Simulation summary

Calculations on CaGaInO4 (#62) with DFT (r2SCAN) yield a net magnetization of 0.00 Bohr magnetons per atom.
With the study of doping limits (r2SCAN+rVV10, against HSE06's band edges), we obtain for InSSeTl (#160) a p-type doping limit above the VBM of -0.51 eV and an n-type dopability limit below the conduction-band minimum (CBM) of -0.26 eV.
With DFT (r2SCAN), we obtain for O3S2Si2(112) (#15) a vacuum work function of 6.98 eV.
With a learned potential (on structures that it relaxed and DFT didn't), we obtain for In4Lu2O9 (#185) (ion: Cu, by: interstitial, directions: 1) a lowest barrier to long-range interstitial Cu migration from a machine-learned interatomic potential of 1.02 eV.